Computed values

When LiGa₃ [#65] is calculated with DFT (LDA), the D(E) averaged from about 0.2 eV below to about 0.2 eV above E_F is 0.335 states/eV per atom and the mean magnitude of the group velocity on the Fermi surface is 11.65 10⁵ m/s.
We ran DFT (r2SCAN) on Zn₂CrAl₃O₈ [#166] and found that its ΔH_f is -2.78 eV/atom.